## RhAl [#221], unsupported nanowire of diameter 1.33 nm with its axis along [111], made, wire stoichiometry Al27Rh27, 54 atoms in the 1D unit cell, temperature 300 K, axial current flow
PBEsol on rescaled r2SCAN geometries results
remark: not checked against measurements
ballistic electrical conductance for a chemical potential shift of -0.2 eV: 5.48 G₀
ballistic electrical conductance for a chemical potential shift of -0.1 eV: 5.02 G₀
ballistic electrical conductance for a chemical potential shift of +0.1 eV: 6.73 G₀
ballistic electrical conductance for a chemical potential shift of +0.2 eV: 3.97 G₀

## Ir [Fm-3m], dissolved Si
optB86b-vdW on r2SCAN geometries results
remark: the same calculation in r2SCAN missed its lab check on differences between solutes
equilibrium Ea for diffusion via vacancies, from the ground-state site: 3.26 eV

## a-In–Ga–Zn–O with cation ratio In:Ga:Zn = 3:1:1, O atom (bonded to 1 In, 1 Ga and 1 Zn; 2.00 Å from the defect) at interstitial H (charge -1; as a hydroxyl; nearest metals Ga at 2.4 Å, Zn at 2.7 Å, Ga at 2.8 Å, Zn at 2.8 Å and Zn at 3.0 Å)
r2SCAN results
remark: such values missed their lab check; a learned potential made the glass; it may ionize in a larger cell; metals trap two of the electrons, and in HSE06 such forms are almost never as stable as charge +1; includes a lasting rearrangement of the glass
¹⁷O quadrupole coupling constant (C_Q): 3.91 MHz
ηQ: 0.67

## N + S system (two neutral atoms in free space), energy: CM frame, scattering: classical, potential: repulsive part, state: lowest found
scalar-relativistic r2SCAN results
remark: not checked against measurements
momentum-transport cross section for collisions at 100 eV: 2.00 Å²
momentum-transport cross section for collisions at 300 eV: 1.09 Å²
momentum-transport cross section for collisions at 1000 eV: 0.446 Å²
momentum-transport cross section for collisions at 3000 eV: 0.174 Å²

## gas-phase dissociative electron attachment e⁻ + SiF3(dmp) → SiF3 + dmp⁻, dmp: 3-dimethylaminopropyl
ωB97M-V//ωB97X-D3(BJ) results
remark: not checked against measurements
thermodynamic energy threshold E_thr at 0 K: 4.46 eV

## a-HfO2 (6.7 OH/nm²), reaction triazole → C2H2N3* + H* (by N-H scission; triazole = 1,2,4-triazole), supercell area of 1.19 nm²
r2SCAN+rVV10 results
remark: one patch of a glass that a learned potential made
dTS(H–O) of the bond formed in the reaction: 1.19 angstrom
dTS(N–Hf) of the bond formed in the reaction: 2.37 angstrom
dTS(N–H) of the bond cleaved in the reaction: 1.31 angstrom
lower limit on the imaginary-mode wavenumber at the TS: 633 cm^-1

## adsorbed SiHCl3 on Si/Ti-terminated Ti5Si3(0001)
rev-vdW-DF2 results
remark: this method missed its lab check; the program warned about an electronic state
surface binding energy of the adsorbate, Eb (negative if bound): -2.62 eV
energy of formation from HCl(g), SiH4(g) and H2(g): -5.04 eV

## otherwise H-terminated 4H-SiC(0001) with bilayer steps, reaction SiCl2(g) → SiCl2* (addition to dangling bonds; the Si atom bridges the two sites) at two neighbouring atoms of a step's edge (bare C and bare C), surface supercell of 2.62 nm²
r2SCAN+rVV10 results
remark: one of the step's bonds has already formed; other bonds change too
change in zero-point energy on adsorption, before reaction: 0.09 eV